Calculated properties

Q: What does DFT-PBEsol give for Si₁₁Sn (space group P4̄m2) (+3% biaxial strain in the (001) plane)?
A: The softest optical mode frequency at q = 0 (negative if unstable) is 66.75 cm^-1.

Q: What does GFN1-xTB (tight binding) give for Al₂GaIn₄P₇ (space group R3m)?
A: The V/N is 24.2 Å³ per atom.

Q: What does DFT-PBEsol give for F₈Na₃Pa (space group I4/mmm) (-1.2% uniaxial strain along [001])?
A: The strain energy is 0.534 meV atom⁻¹ and the uniaxial stress σ (positive in tension) is -1.052 GPa.

Task: estimate the DFT-PBEsol result for Ge₂Si₃Sn (space group P3m1).
Answer: formation energy from the elements 0.08 eV per atom

Task: estimate the DFT-r2SCAN result for BiCuF₄ (space group R3̄m) (at 5 GPa).
Answer: unit-cell parameter a 4.011 Å, c lattice constant 17.09 Å, mass per unit volume 7.290 g/cm³, mean nearest-neighbour distance 2.231 Å, shortest bond length from Cu to its first coordination sphere 2.243 Å and largest Cu–ligand distance in the first coordination shell 2.400 Å

Q: What does SevenNet-0 (machine-learned potential) give for GeSiSn₂ (space group Pmm2) (remark: doubtful: it relaxed to a cell whose proportions differ from the given one's by over 8%)?
A: The softest optical mode frequency at q = 0 (negative if unstable) is 69.44 cm^-1.

Task: estimate the CHGNet 0.3.0 (machine-learned potential) result for Cd₂O₇Ta₂ (space group Fd3̄m) (-1.5% biaxial strain in the (001) plane).
Answer: strain energy 4.687 meV atom⁻¹ and ⟨σ_∥⟩ (tension positive) -3.777 GPa

Task: estimate the DFT-PBEsol result for LaO₄Ta (space group I4̄m2) (+0.5% uniaxial strain along [110]).
Answer: unit-cell parameter a 4.024 Å, c lattice constant 11.88 Å, mass per unit volume 6.627 g/cm³, mean nearest-neighbour distance 2.035 Å, shortest bond length from O to its first coordination sphere 1.971 Å and largest O–ligand distance in the first coordination shell 2.025 Å